Computed values

Task: estimate the LAK on r²SCAN geometries result for an O atom (bonded to 3 In and 1 Ga; 3.43 Å from the defect) at interstitial H (charge +1; as a hydroxyl; nearest metals In at 2.7 Å, In at 2.7 Å, In at 2.8 Å, Ga at 3.0 Å and Ga at 3.4 Å) in amorphous In-Ga oxide (In:Ga = 1:1) (remark: such values missed their lab check; a learned potential made the glass; the sign means little, as η is near 1).
Answer: ¹⁷O quadrupole coupling constant (C_Q) -2.55 MHz

Task: estimate the HSE06 result for an arsenic-for-gallium substitution in ordered Ga₀.₇₅Al₀.₂₅P (P4̄3m, #215) (alloy with an ordered atomic arrangement).
Answer: zero-phonon line (ZPL) for hole capture at q = 0 1.25 eV, structural relaxation energy after a defect of charge 0 captures a hole 0.18 eV, average phonon energy ⟨ħω⟩ for hole trapping at a defect of charge 0 39 meV, lower bound on the Huang–Rhys factor S for hole capture in charge state 0 4.5, classical activation energy for non-radiative capture of a hole by the defect with charge 0 1.64 eV and PL peak position for radiative hole capture by the 0 charge state 1.08 eV

Task: estimate the RPBE-D3//r²SCAN+rVV10 result for InMe3 adsorbed on chlorinated α-Al2O3(0001), with 5.1 terminal Cl and 5.1 bridging OH per nm² (coverage 0.73 per nm², reacted: split into InC2H6Cl (with Cl from the surface, on Cl) and CH3 (on Al), 1 In-C bond opened) (remark: not checked against measurements; other products may be lower).
Answer: reactive adsorption energy E_ads vs. gas-phase adsorbate (more negative = stronger binding) -0.73 eV

Task: estimate the rev-vdW-DF2//r²SCAN+rVV10 result for the reaction O(surface) + 2 HF(g) → 2 F(surface) + H2O(g) on α-quartz SiO2(0001) with 9.7 F per nm², after replacing 1.4 O per nm² by 2 F each (1.44 nm² cell) (remark: not checked against measurements).
Answer: mean ΔE_rxn from zero up to this coverage -0.68 eV and average reaction energy from 0.7 per nm² to this coverage -0.72 eV

Q: What does ωB97M-V//r²SCAN+rVV10 give for the reaction Ni* + NMe3(g) → Ni(NMe3)* at the added Ni atom (originally bonded to 4 Cl) on NiCl2(10-14) with one added NiCl2 unit (1.44 nm² cell) (remark: not checked against measurements)?
A: The reaction energy of ligand uptake is -2.07 eV.

Task: estimate the r²SCAN+rVV10 result for the reaction O-H* + O-Mg(C5H5)* → (O)2Mg* + CpH (later ligand exchange; following O-H* + MgCp2 → O-Mg(C5H5)* + CpH; the grafted Mg is bonded to two O and one OH of the surface) on monoclinic HfO₂(001) bearing 7.6 bridging OH per nm² (hydroxylated) (calculated in a cell of 1.06 square nanometers).
Answer: TS bond length of the new H-C bond 1.26 Å, TS bond length of the scissile O-H bond 1.44 Å, Mg-C distance at the transition state (a bond that the reaction breaks, shortest of 5) 2.38 Å, Mg-C distance at the transition state (a bond that the reaction breaks, longest of 5) 2.90 Å and lower bound on the imaginary frequency of the transition state 621 cm^-1

Task: estimate the ωB97X-D3(BJ) result for gaseous Rh(CH3)2F4.
Answer: electric dipole magnitude 1.29 D

Q: What does r²SCAN give for an O atom (bonded to 3 Ga; 3.33 Å from the defect) at interstitial H (charge -1; as a hydroxyl; nearest metals Ga at 2.4 Å, Ga at 2.5 Å, Ga at 2.5 Å, Ga at 2.6 Å and Zn at 2.6 Å) in amorphous Ga-Zn oxide (Ga:Zn = 5:1) (remark: not checked against measurements; a learned potential made the glass; metals trap two of the electrons; includes a lasting rearrangement of the glass; without the cell's charged background, about 0.2 eV higher per unit of positive charge; with the core hole its sign may differ)?
A: The O 1s BE shift (initial state only) vs. mean O BE of the defect-free film is 0.20 eV and the initial-state contribution to the O 1s binding energy shift, referenced to the same atom with no defect present is -0.04 eV.

Q: What does harmonic transition-state theory on RPBE//rev-vdW-DF2 give for the reaction CHCHCH* → CHCHC* + H* on Al-terminated NiAl(100)?
A: The 200 °C forward rate constant, log10(k/s⁻¹) is -7.4, the 300 °C forward rate constant, log10(k/s⁻¹) is -3.8, the 400 °C forward rate constant, log10(k/s⁻¹) is -1.3 and the base-10 logarithm of the per-site reverse rate constant in s⁻¹ at 300 °C and unit coverages is 4.8.

Task: estimate the ωB97M-V//ωB97X-D3(BJ) result for the exit-channel complex of the gas-phase SnCl₂ + SiHCl₃ → Sn(SiCl₃)Cl + HCl silylation (spin multiplicity 1) (remark: not checked against measurements).
Answer: enthalpy minus the summed enthalpies of the isolated reactants, all at 298 K 86.5 kJ/mol

Q: What does DD-RSH-CAM give for a manganese-for-cerium substitution in ceria (ceric oxide) (remark: this method missed its lab check)?
A: The highest stable defect charge state is 2 e.

Task: estimate the HSE06 result for a phosphorus-for-oxygen substitution in beta-gallium sesquioxide (O site, CN = 4 (Ga), d_avg = 2.01 Å, M = 1 μB (q = +4), 0 μB (q = +3)) (remark: it has rearranged away from the named sites; one charge is never the lowest (negative U); the same atoms are lower as another defect; an unsure charge correction; such values missed their lab check).
Answer: E_rel (q = +4, from the q = +3 geometry) 1.31 eV and E_rel (q = +3, from the q = +4 geometry) 1.89 eV

Q: What does DD-r²SCAN give for the complex formed by a boron-for-aluminum substitution and hydrogen at an interstitial site in wurtzite aluminium nitride (spin state with total moment 1 μB for defect charge 0 and 0 μB for defect charge -1, metastable form of the defect at charge 0) (remark: one charge is never the lowest (negative U))?
A: The (0/-) CTL above the VBM is 2.46 eV and the (0/-) CTL below the CBM is 4.19 eV.

Task: estimate the optB88-vdW//rev-vdW-DF2 result for O₃* → O₂* + O* on Rh(211) precovered with 1.7 hfac nm⁻² (1.78 nm² cell, hfac: hexafluoroacetylacetonate) (remark: the same calculation in rev-vdW-DF2 missed its lab check on clean surfaces' barriers; the layer has a lower arrangement that the search missed; the search may have missed a lower arrangement of the layer).
Answer: reverse reaction barrier with respect to separately adsorbed products 2.65 eV and TS energy vs. gas-phase reactant -3.11 eV

Q: What does r²SCAN molecular dynamics give for the recoil ejection of Al from the surface of initially clean Al(111) with 29.0 H atoms added per nm² (kick along the outward normal to the Al atom, which has 6 Al-H and 1 Al-Al bonds to the surface and lies 1.93 Å below the highest atom, 0.83 nm² cell at 0 K, one trajectory after a recoil of 6.317 eV, the departing fragment being the kicked atoms with any ligands that hung on them, less any that have broken away)?
A: The spin moment integrated in the departing fragment's atomic spheres at 87.12 fs is 0.00 Bohr magnetons, the spin moment integrated in the departing fragment's atomic spheres at 118.08 fs is 0.00 Bohr magnetons and the spin moment integrated in the departing fragment's atomic spheres at 161.26 fs is 0.00 Bohr magnetons.

Q: What does r²SCAN+rVV10 give for the band of the bend of OH bonded to Si (mixed with the Si-O stretch of OH bonded to Si; 2 modes per cell) at the reacting site before the step O-H* + Hf(NEtMe)4 → O-Hf(NEtMe)3* + HNEtMe on Si(100)-(2×1), with one OH and one H on each dimer, and every OH on the same side of the row (1.2 nm² cell)?
A: The lowest harmonic frequency in the band is 889 cm^-1 and the harmonic vibrational frequency of the band's highest mode is 900 cm^-1.

Q: What does r²SCAN on r²SCAN+rVV10 geometries give for a Zn atom (bonded to 3 Cu of the surface) of the adsorbed product of the step ZnEt* → Zn* + Et* (earlier: ZnEt2 dissociates at its bond to Et) on bare Cu(111) surface (adsorbed at an areal density of 1.14/nm²) (remark: the product may have lower forms)?
A: The Bader effective charge of zinc in the ground state is 0.14 e, the final-state Bader charge of Zn, including the core-hole charge is 0.32 e and the change in adsorbate Bader electron population from the ground state to the core-hole state (overestimates electron transfer) is 0.81.

Task: estimate the r²SCAN result for dissolved Fe in Hf (P63/mmc) (remark: this method missed its lab check).
Answer: equilibrium activation enthalpy of interstitial diffusion, with its most stable site as the zero of energy 1.22 eV

Task: estimate the rev-vdW-DF2 result for an ordered monolayer of the phosphonic acid C12H24F3O3P (R-PO(OH)2 → RPO3H* + ½ H2, R = 12,12,12-trifluorododecyl) on clean cobalt (0001) surface (1-molecule cell, 3.17 molecules/nm²) (remark: not checked against measurements; uncertain by about 0.2 μB).
Answer: change in spin moment of the ferromagnetic slab upon adsorption 0.1 μB per molecule

Task: estimate the ωB97M-V/C-PCM//B3LYP-D4 result for the aqueous cleavage of the B-O bond of B(OH)2-OSi(OH)3 (a cluster model of borosilicate glass) by H3PO4 with H3O⁺ (3 further explicit waters, etchant at 1 mol/L, its parts already together, associative path) (remark: this method missed its lab check).
Answer: ΔG of the reactant complex vs. separated reactants (25 °C) 19.7 kJ/mol, Gibbs free energy change at 25 °C from the separated reactants to transition state 1 (B-O bond-forming step) 57.3 kJ/mol, ΔG of the first intermediate (adduct) vs. separated reactants at 25 °C 57.4 kJ/mol, ΔG of the second intermediate vs. separated reactants (adduct, 25 °C) 73.4 kJ/mol and ΔG of the product complex vs. separated reactants (25 °C) 47.6 kJ/mol

Q: What does HSE06 on r²SCAN+rVV10 geometries give for tetragonal (P42/nmc) Hf0.25Zr0.75O2 with Mg on 3.12% of the cation sites and compensating vacancies on 1.56% of the O sites (stress-free, one quasi-random Zr24Hf7MgO63 cell) (remark: the same calculation in r2SCAN+rVV10 missed its lab check)?
A: The relative energy (polar Pca2_1 phase = 0) is 30.2 meV per formula unit.

Q: What does DD-PBE0 on HSE06 geometries give for the complex formed by a gallium-for-zirconium substitution and a silicon-for-zirconium substitution in monoclinic zirconium(IV) oxide (P2₁/c, #14) (charge 0, spin 1/2, about C1 symmetry, nucleus: Si with 4 O at 1.64 to 1.66 Å, part of the defect, 2.88 Å from the atom with the most spin) (remark: a lower, rearranged state exists; the isotropic part lacks core polarization)?
A: The isotropic hyperfine constant a(²⁹Si) is 18.0 MHz and the axial component b of the ²⁹Si hyperfine tensor (A∥ = a + 2b) is -0.63 MHz.

Task: estimate the HSE06 result for an O atom (bonded to 2 Si at 1.68 to 1.70 Å and 1 La at 2.69 Å; 2.9 Å from the defect's centre; 0.2 Å into the amorphous SiO2 from the SiO2/HfO2 interface nearest the channel's upper face) at an O vacancy with added H (charge +3; 2.2 Å into the amorphous HfO2 from the SiO2/HfO2 interface nearest the channel's upper face) in a stack of La-doped HfO₂/SiO₂ dielectric stack on the (001) surface of silicon (remark: one small model of the interface; includes a wider rearrangement of the stack; atoms move off their sites; the passivant doesn't stay bonded at the defect).
Answer: net charge on O from ground-state IAO population analysis -0.89 e

Q: What does HSE06 on r²SCAN geometries give for MgZnO₂ (Pmc2₁) with 6.25% H substitution for O (2.6×10²¹ cm⁻³) (ordered alloy, periodic array of neutral dopants, site beside 2 Mg and 2 Zn, at the undoped r2SCAN lattice, site symmetry m, no spin-orbit coupling) (remark: this method missed its lab check; another form is close in energy, and other methods may prefer it)?
A: The electron optical effective mass is 0.666 m₀ and the unscreened Drude plasma energy is 2.34 eV.